First-principles data

PBEsol predicts that the (11-20) surface of InScO<sub>3</sub> (P3m1, no. 156) (6.7 Å thin film) has a surface energy of 1.41 J/m2.